Calculated properties

BLYP gives cubic Sc-Pt-Pd-In compound ScPtPdIn [F-43m] an electronic DOS in a window of about ±0.2 eV centered on the Fermi energy of 0.482 states/eV per atom and an average Fermi velocity of 6.569 10⁵ m/s.

DFT-PBEsol predicts that BaSrSnGe [C2] has an electronic DOS in a window of about ±0.4 eV centered on the Fermi energy of 0.439 states/eV per atom.

DFT-PBEsol gives a (100)-oriented orthorhombic Pt-Zn-Al compound Pt5Zn2Al surface [Pbam] (8.1 Å film) a work function φ of 4.94 eV.

DFT-r2SCAN predicts that orthorhombic Co-Fe-Al-In compound Co6Fe3Al2In [Immm] has a calculated energy band gap of 0.00 eV.

DFT-HSE06 gives the (11-20) surface of BaNbRhO6 [P312] (10.5 Å film) an ionization potential (IP) of 7.09 eV.

DFT (LDA) predicts that a neutral vacancy on the W sublattice (next to 3 S and 3 Te) in trigonal SSeTe2W2 [P3m1] (24-atom cell, from the pure elements) (remark: doubtful: it includes the strain energy of another functional's geometry) has an E_form of 3.39 eV.

rev-vdW-DF2 gives an Ag-on-Rh substitution in L12 Rh3V (1 in 24) an electronic DOS in a window of about ±0.4 eV centered on the Fermi energy of 0.805 states/eV per atom.

DFT-r2SCAN predicts that orthorhombic Cs2F8MgTl2Zn [Amm2] has a calculated energy band gap of 4.79 eV.

DFT-HSE06 gives a Na-on-Al substitution in D0c AlPt3 (1 in 8) an electronic DOS in a window of about ±0.4 eV centered on the Fermi energy of 0.501 states/eV per atom.

DFT-PBEsol gives a Mg-on-Mn substitution in triclinic manganese tin fluoride (MnSnF6) [P-1] (1 in 4) a net spin magnetic moment per cell of 5 μB and a largest local magnetic moment (spin contribution) of 4.292 μB.

DFT-HSE06 gives the (10-10) surface of Sr2Ag3In6 [P-62m] (7.3 Å film) a calculated energy band gap of 0.00 eV.

rVV10 gives a neutral vacancy on the In sublattice (site 3 of 8) in trigonal In8SSe4Te3 [P3m1] (48-atom cell, from the pure elements) an E_form of 2.66 eV.

DFT-r2SCAN gives the (001) surface of Al4Si [I4/m] (14.1 Å film) a work function φ of 4.28 eV.

DFT-r2SCAN gives the (110) surface of TaRh2Al [P4/mmm] (8.1 Å film) an electronic DOS in a window of about ±0.2 eV centered on the Fermi energy of 0.725 states/eV per atom.

r2SCAN+rVV10 gives the (11-20) surface of Sc4NiCu2Ga [R-3m] (4.5 Å film) a calculated energy band gap of 0.00 eV.

DFT-PBEsol gives a (100) film of BaPdInSn2 (about 10 Å thick (on the ordered crystal's own axes)) a work function φ of 3.64 eV.

DFT-HSE06 predicts that a Nb-on-Hf substitution in cubic manganese hafnium fluoride (MnHfF6) [Fm-3m] (1 in 4) has a calculated largest Eg near the Fermi energy of 2.077 eV, a calculated HOMO-LUMO energy gap ΔEHL of 2.053 eV, a net spin magnetic moment per cell of 21 μB and a largest local magnetic moment (spin contribution) of 4.665 μB.

DFT-HSE06 gives monoclinic Ca-La-Rh-Sn compound CaLa3Rh4Sn8 [Cm] a formation energy per atom of -0.88 eV/atom.

DFT-HSE06 gives a neutral F vacancy in MnF2 [Pbcn] (24-atom cell) a calculated largest Eg near the Fermi energy of 2.259 eV, a calculated HOMO-LUMO energy gap ΔEHL of 1.272 eV, a net spin magnetic moment per cell of 1 μB and a largest local magnetic moment (spin contribution) of 4.509 μB. As measured, undoped MnF2 (rutile, P42/mnm) has a band gap of 9.0 eV.

DFT-PBEsol gives a (10-10)-oriented trigonal Ca-Mg-Pt-Al compound CaMgPt2Al2 surface [P-3m1] (15.2 Å film) (remark: doubtful) an electronic DOS in a window of about ±0.2 eV centered on the Fermi energy of 0.469 states/eV per atom.

DFT-r2SCAN predicts that a (10-10)-oriented trigonal Co-Au-Cu-Sn compound CoAuCuSn3 surface [P-3m1] (3.5 Å film) has a work function φ of 4.53 eV.

HSE12s predicts that the (100) surface of Tl2PdHgCl6 [C2/m] (10.3 Å film) has an EA of 3.84 eV.

DFT-r2SCAN predicts that a thin (001)-oriented layer of zirconium niobium carbide (Zr4NbC4) (about 9 Å thick (on the ordered crystal's own axes), with B for the outermost C) has a work function φ of 4.32 eV.

r2SCAN+SOC gives the (100) surface of PdAuAg4 [C2/m] (4.3 Å film) (remark: doubtful) a work function φ of 4.25 eV.